Crystal  Space group  Method  Absorption of a small sphere in water (400 to 700 nm) [μm²/μm³]  Absorption of a small sphere in water (700 to 1350 nm) [μm²/μm³]
WNi12Ge3  P4/mmm  r2SCAN  13  2.6
Y3Al2Ge4  C2/m  r2SCAN  11  4.5